DFT results

* an extra K atom in amorphous SiBCN with 8% H, charge +1, mean over cells' lowest sites: r2SCAN (remark: this method missed its lab check; the glass is a bond-switching model; the guest binds to a flaw of the glass in some cells) nearest-neighbor distance of K 2.86 Å